DFT results

Crystal & Symmetry & Case & Theory & Remark & Result \\
\hline
Ni6InAs & P4/mmm & +1.2% biaxial strain in the (100) plane & PBE & doubtful & D(E) averaged from about 0.2 eV below to about 0.2 eV above E$_F$ 0.634 states/eV per atom \\
Sn$_2$WS$_3$Se$_3$ & P3m1 & - & LDA & - & D(E) averaged from about 0.2 eV below to about 0.2 eV above E$_F$ 0.198 states/eV per atom \\
SrPbP & P-6m2 & at 4 GPa & PBE & - & D(E) averaged from about 0.2 eV below to about 0.2 eV above E$_F$ 0.368 states/eV per atom; mean Fermi velocity ⟨v$_F$⟩ 6.274 10⁵ m/s \\
BAlSb$_2$ & R3m & - & vdW-DF-C09 & - & D(E) averaged from about 0.2 eV below to about 0.2 eV above E$_F$ 0.038 states/eV per atom \\
Ni$_2$TiSrSb$_2$ & R3m & - & PBEsol & - & D(E) averaged from about 0.2 eV below to about 0.2 eV above E$_F$ 0.286 states/eV per atom \\
L12 Ni$_3$Ge & Pm$\bar{3}$m & - & SCAN & doubtful & D(E) averaged from about 0.2 eV below to about 0.2 eV above E$_F$ 0.493 states/eV per atom \\
GaCdCuO$_3$ & P3m1 & under 12 GPa pressure & AM05+U & - & D(E) averaged from about 0.2 eV below to about 0.2 eV above E$_F$ 0.314 states/eV per atom \\
Sn$_2$Ni$_2$CuAg$_3$ & Pm & uniaxial [001] strain of +1% & r2SCAN & doubtful: the average over energy may be far from the value at the Fermi level itself, and can even change the other way & D(E) averaged from about 0.2 eV below to about 0.2 eV above E$_F$ 0.417 states/eV per atom \\